r2SCAN run on Ni18Ca4Sr in R3m, No. 160 finished: area-weighted mean surface energy from the Wulff construction = 0.59 J/m^2, Wulff area fraction of the main facet family = 74 %, flatness of the Wulff construction = 5.04, elongation of the Wulff shape = 1, Wulff crystal sphericity = 0.60, E_form (5 nm NP) = 0.074 eV/atom